DFT results

Q: What does DFT-r2SCAN give for CsCl-type LaIn?
A: The density is 6.79 g/cm³, the cohesive energy is 3.81 eV/atom and the states at Fermi level is 0.43 per eV per atom.

Task: estimate the r2SCAN+rVV10 result for Li4 S4 Ti1 in I-42m.
Answer: density 1.87 g/cm³, energy above competing phases 58 meV/atom and cohesive energy 4.12 eV/atom

Task: estimate the DFT-r2SCAN result for Cu2 Ni3 O5 in C2/m.
Answer: density 6.77 g/cm³, energy above competing phases 22 meV/atom and cohesive energy 4.58 eV/atom

Task: estimate the DFT-PBE result for Fe2 La1 P2 in I4/mmm.
Answer: density 6.52 g/cm³, energy above competing phases -78 meV/atom, cohesive energy 5.21 eV/atom and states at Fermi level 0.80 per eV per atom

Q: What does r2SCAN+U give for Bi2CoFeO6 in Pmn21?
A: The density is 7.82 g/cm³ and the energy above competing phases is 29 meV/atom.

Task: estimate the DFT-r2SCAN result for K5 Mo2 S10 Sc3 in C2/m.
Answer: density 3.14 g/cm³, energy above competing phases 40 meV/atom and cohesive energy 4.48 eV/atom

Q: What does r2SCAN+U give for Cs2 O8 V3 in P4bm?
A: The density is 3.75 g/cm³ and the energy above competing phases is -8 meV/atom.

Task: estimate the DFT-PBE result for S2 Sc1 in Pa-3.
Answer: density 2.94 g/cm³, energy above competing phases 343 meV/atom and cohesive energy 4.68 eV/atom